When 2:1:1 amorphous In-Ga-Zn oxide (In:Ga:Zn atomic ratio) is calculated with r²SCAN (remark: a learned potential made the glass), the share of linked metal-oxygen polyhedra that share a corner is 77 %, the share of linked metal-oxygen polyhedra that share an edge is 22 % and the share of linked metal-oxygen polyhedra that share a face is 0 %.
When pseudomorphic Ti on bare θ-TaN(0001), ending in Ta (2 monolayers) is calculated with r2SCAN+rVV10 (remark: the slab's magnetism may be an artefact), the work function, φ is 4.23 eV, the minimum first-layer–substrate Ta distance is 2.86 angstrom, the abs(μ_spin) per atom (Hirshfeld, top layer) is 1.19 Bohr magnetons and the first moment of the top layer's d-projected DOS relative to EF is 1.29 eV.
When a Mn_Si center in beta-trisilicon tetranitride in P63/m, No. 176 (charge -1, spin 2, about Cs symmetry, nucleus: N with 2 Si at 1.69 Å and 1 Mn at 1.89 Å, 1.89 Å from the atom with the most spin) is calculated with r2SCAN on HSE06 geometries, the ¹⁴N NQCC is -1.69 MHz and the site spin magnetisation (Voronoi-cell integration) is 0.068 electrons.
When a Si atom (bonded to 2 H and 2 Cl) of intact adsorbed SiH2Cl2 on amorphous Al2O3 with 7.2 F atoms/nm² (at a coverage of 0.90/nm²) is calculated with PBEsol ΔSCF on r2SCAN+rVV10 geometries (remark: not checked against measurements; one small patch, and a learned potential made the glass; the surface is metastable, as it has a lower form), the Si 2p3/2 core-level shift relative to Si bonded to 2 H and 2 Cl in gas-phase SiH2Cl2 is 0.01 eV.
We ran r²SCAN on an O atom (bonded to 2 In and 1 Zn; 2.59 Å from the defect) at interstitial H (charge -1; as H on metal; nearest metals Zn at 1.7 Å, In at 2.0 Å, In at 2.6 Å, Zn at 3.0 Å and Ga at 3.1 Å) in amorphous oxide with a metal composition of In:Ga:Zn = 5:1:6 (remark: not checked against measurements; a learned potential made the glass; usually not the lowest form at this charge; without the cell's charged background, about 0.2 eV higher per unit of positive charge; with the core hole its sign may differ) and found that its initial-state O 1s binding energy relative to the average for oxygen in the defect-free film is -0.15 eV and its O 1s binding energy shift in the initial-state approximation, relative to the same atom without the defect is 0.11 eV.
We ran scalar-relativistic r2SCAN on the isolated neutral Cl–Cl diatomic system (head-on impact, CM-frame energies, lowest electronic state obtained) (remark: not checked against measurements) and found that its distance of closest approach at 1 eV is 1.576 angstrom, its distance of closest approach at 3 eV is 1.509 angstrom, its distance of closest approach at 10 eV is 1.368 angstrom, its distance of closest approach at 30 eV is 1.185 angstrom, its distance of closest approach at 100 eV is 0.946 angstrom and its distance of closest approach at 300 eV is 0.682 angstrom.
When the gas-phase reaction Al(C2H5)2(dmap) → AlH(C2H5)(dmap) + C2H4 (dmap: 1-dimethylamino-2-propoxide) is calculated with r2SCAN+rVV10//PBE0-D3(BJ) (remark: the same calculation in ωB97M-V missed its lab check on main-group barriers), the activation enthalpy at 298 K (one step) is 186.0 kJ/mol.
We ran ωB97M-V//r2SCAN+rVV10 on the TaCl5/wurtzite ZnO(10-10) adsorption system, fluorinated surface with 11.9 fluorine atoms/nm² (adsorbed as the whole molecule, 0.75 per square nanometre) (remark: not checked against measurements; the surface is metastable, as it has a lower form; at best metastable, as a reacted form is lower in r2SCAN+rVV10; a bond of the surface opens) and found that its ΔE_ads (negative means binding) is -1.64 eV.
We ran rev-vdW-DF2 on SiH2I2 surface species on a TaSi2(10-12) slab with silicon termination (remark: some starts fell apart, so it may be short-lived) and found that its shortest I-Ta distance (adsorbate I, surface Ta) is 2.97 angstrom, its shortest I-Si distance (adsorbate I, surface Si) is 3.06 angstrom, its shortest Si(adsorbate)–Si(surface) bond length is 2.36 angstrom, its longest I-Si bond length in the adsorbate is 2.92 angstrom and its length of the Si–H bond in the adsorbed state is 1.49 angstrom.
When the reaction Ru(C2H5)Cp(CO)2* → Ru(cyclo[CCHCHCHCH])(C2H5)(CO)2* + H* on Ru(0001) precovered with 10.1 O per nm² (surface cell area 1.59 nm²) is calculated with harmonic transition-state theory on RPBE//rev-vdW-DF2 (remark: may be too fast, as any rise to the separated fragments isn't counted; the reactant is unbound in this method, so this means little), the log10 k_fwd (s⁻¹) at 200 °C is 13.0, the log10 k_fwd (s⁻¹) at 300 °C is 13.1 and the log10 k_fwd (s⁻¹) at 400 °C is 13.1.
When O_i-N_C in 4H-carborundum in P63mc, No. 186 (4H structure, net charge +1, Cs-symmetric geometry) is calculated with RPBE at r2SCAN's lattice, the oxygen–carbon bond distance in the defect center is 1.427 angstrom and the ⟨d(N–Si)⟩ over 3 Si neighbors of the defect N is 1.848 angstrom.
We ran r2SCAN molecular dynamics on one impact of a neutral 14 eV Ar atom on graphite (0001) (polar angle of incidence 60°, impact parameters of 1.42 Å and 1.17 Å with respect to two first-layer C atoms, surface temperature 0 K, depth counted downward from the top host atom) (remark: one trajectory, not a mean) and found that its Ek(slab) after 178.4 fs is 2.38 eV.
When a W atom (bonded to 10 W at 2.58 to 3.17 Å and 1 Hf at 2.92 Å; in the electrode's outer plane) in a stack of monoclinic HfO2(010) between W(110) electrodes is calculated with LAK ΔSCF on r2SCAN geometries (remark: atoms' shifts narrowly missed their lab check; one small model of the interface), the Fermi-level-referenced W 4f7/2 binding energy (calibrated with one measured line) is 30.40 eV and the W 4f chemical shift from the mean binding energy in the electrode interior is -0.68 eV.
When the C–O cleavage step CO(ad) → C(ad) + O(ad) on Mo(110) initially covered with 10.7 × 10¹⁴ O atoms per cm² (surface cell area 1.12 nm²) is calculated with harmonic transition-state theory on RPBE//rev-vdW-DF2 (remark: the layer has a lower arrangement that the search missed; the layer rearranges into a higher form than its reference, and a lower one may exist; any barrier to entering the layer is left out), the log10 of the reactive sticking coefficient at 300 °C, neglecting site blocking by the layer is -7.7.
When polar orthorhombic (Pca21) Hf0.5Zr0.5O2 with Nb on 12.5% of the cation sites and N on 6.25% of the anion sites (stress-free, one quasi-random Hf14Zr14Nb4O60N4 cell, uniform polarization reversal with oxygen crossing the cation planes, through Pbcm) is calculated with HSE06 on r2SCAN+rVV10 geometries (remark: not checked against measurements), the ferroelectric switching barrier is 154.8 meV per formula unit.
When Ti in P63/mmc (in tension along [0001], other stresses relaxed) is calculated with r²SCAN (remark: in r2SCAN the structure is unstable, or nearly so, even before it's strained), the d(Ti–Ti) (most elongated Ti–Ti bond, tensile strain ε = 0%) is 2.872 angstrom, the d(Ti–Ti) (most elongated Ti–Ti bond, tensile strain ε = 1%) is 2.888 angstrom, the d(Ti–Ti) (most elongated Ti–Ti bond, tensile strain ε = 2.5%) is 2.913 angstrom, the d(Ti–Ti) (most elongated Ti–Ti bond, tensile strain ε = 5%) is 2.955 angstrom, the d(Ti–Ti) (most elongated Ti–Ti bond, tensile strain ε = 7.5%) is 2.997 angstrom and the d(Ti–Ti) (most elongated Ti–Ti bond, tensile strain ε = 10%) is 3.040 angstrom.
We ran LDA on r2SCAN+rVV10 geometries on the 180° domain wall on (11-20) in wurtzite Al0.750Y0.250N (the armchair inversion boundary, one random arrangement of 240 sites) (remark: not checked against measurements; the path didn't fully converge) and found that its mean energy barrier for one-step propagation of a planar domain wall is 172 mJ/m².
We ran HSE06 (partly with r2SCAN force constants) + T-matrix and Boltzmann transport on a Br_N center in wurtzite aluminium nitride (+2 charge state, 1 × 10²⁰ defects per cm³, excluding scattering by free carriers, isotropic average) (remark: the same calculation in r2SCAN missed its lab check on dopants that give free carriers; the defect's scattering is probably a little low) and found that its lattice thermal conductivity at 300 K with a boundary scattering length of 20 nm is 25.9 W/mK, its lattice thermal conductivity at 300 K with a boundary scattering length of 100 nm is 48.7 W/mK and its lattice thermal conductivity at 300 K with a boundary scattering length of 1000 nm is 75.2 W/mK.
We ran r2SCAN+rVV10 on t-HfO2:Sc (P42/nmc) with 18.8% Sc on the cation sublattice and 4.69% charge-compensating V_O on the O sublattice (fully relaxed, single Hf26Sc6O61 SQS) (remark: the tetragonal cell is distorted, and is tetragonal only on average; nearer to cubic than to tetragonal) and found that its effective coordination number of Sc is 6.4, its mean Sc bond length is 2.157 angstrom, its effective coordination number of Hf is 6.8, its mean Hf bond length is 2.133 angstrom, its effective coordination number of O is 3.6 and its mean O bond length is 2.140 angstrom.
When the reaction O-H* + O-SiH2(NHtBu)* → (O)2SiH2* + tBuNH2 (later ligand exchange; following O-H* + SiH2(NHtBu)2 → O-SiH2(NHtBu)* + tBuNH2; the grafted Si is bonded to one O of the surface) on amorphous SiO2 with 4.1 OH per nm² (1.45 nm² cell) is calculated with r2SCAN+rVV10 (remark: may be largely strain; one patch of a glass that a learned potential made), the length of the newly formed Si-O bond in the product is 1.66 angstrom.
When a Ta_i center in hafnium(IV) oxide (HfO2) in Pca21, No. 29 (minimum-energy geometry along the jump path) is calculated with PBEsol (remark: depends on the cell's size; a rival form or path lies close; the supercell may bias an open shell's anisotropy; not checked against measurements), the lowest of the three principal elastic dipole components, charge +2, Fermi level pinned to the VBM (positive = lattice dilation) is 18.3 eV, the second-largest principal value of the elastic dipole tensor Pij at q = +2 with the Fermi level at the valence band edge (positive sign for expansion) is 25.3 eV and the P1 in the +2 charge state for EF = Ev (elastic dipole principal values ordered P1 ≥ P2 ≥ P3, positive for dilatation of the crystal) is 28.8 eV.
When an O atom (bonded to 2 In and 1 Ga; 1.55 Å from the defect) at interstitial H (charge +1; as a hydroxyl; nearest metals In at 2.5 Å, Ga at 2.5 Å, Zn at 2.5 Å, In at 2.5 Å and In at 3.0 Å) in non-crystalline InGaZnO4 is calculated with r²SCAN (remark: not checked against measurements; a learned potential made the glass; without the cell's charged background, about 0.2 eV higher per unit of positive charge; with the core hole its sign may differ), the initial-state O 1s binding energy relative to the average for oxygen in the defect-free film is 0.10 eV and the O 1s binding energy shift in the initial-state approximation, relative to the same atom without the defect is 0.44 eV.
When a Ti_Si center in diamond cubic elemental silicon in Fd-3m, No. 227 (global-minimum configuration found for each charge state) is calculated with DD-r2SCAN, the ΔV_rel (q = -1, EF = EV) is 9.6 Å³, the Ω_rel for q = -1 with EF at the conduction-band minimum is 12.4 Å³, the minimum dE_f/dε over defect orientations for biaxial tensile strain in the (001) plane, q = -1, EF at the VBM is -93 meV/%, the biaxial strain coefficient of the defect formation energy ((001) plane, tensile positive), highest value over all orientations, charge state -1, Fermi energy at the valence-band edge is -66 meV/%, the strain sensitivity of the defect formation energy under [110] uniaxial tensile stress, signed minimum over orientations (q = -1, Fermi level at VBM) is -44 meV/% and the maximum strain derivative of the defect formation energy over orientations, uniaxial tension along [110], charge state -1, Fermi level at the VBM is -31 meV/%.
When an O atom (bonded to 3 In and 1 Ga; 3.91 Å from the defect) at interstitial H (charge +1; as a hydroxyl; nearest metals Ga at 2.4 Å, In at 2.6 Å, In at 2.7 Å, In at 3.0 Å and Ga at 3.3 Å) in amorphous oxide with a metal composition of In:Ga:Zn = 2:2:1 is calculated with r²SCAN (remark: such values missed their lab check; a learned potential made the glass; includes a lasting rearrangement of the glass), the ¹⁷O quadrupole coupling C_Q (eQV_zz/h) is 2.08 MHz and the quadrupolar asymmetry is 0.32.